First-principles data

| Compound | Case | Functional | Remark | ZPE correction to the forward barrier (H) [eV] | Change in forward barrier height due to zero-point energy, deuterated [eV] | ZPVE correction to the reverse reaction barrier with H [eV] | ΔZPE of the reverse barrier with deuterium [eV] | ZPE correction to the reaction energy (H) [eV] | ΔZPE of reaction for D [eV] |
|---|---|---|---|---|---|---|---|---|---|
| an O vacancy near the interface of SiO2 on the polar faces of 4H-SiC | 5.6 Å into the amorphous SiO2 from interface 2, the C face, (000-1), of 4H-SiC against SiO2, total charge 0, reaction: Si-Si + H2O → Si-OH + H-Si | DFT (r2SCAN) | one path at one site in one model; an end point may not be fully relaxed; only H's modes are counted; not checked against measurements | -0.159 | -0.112 | -0.092 | -0.065 | -0.067 | -0.047 |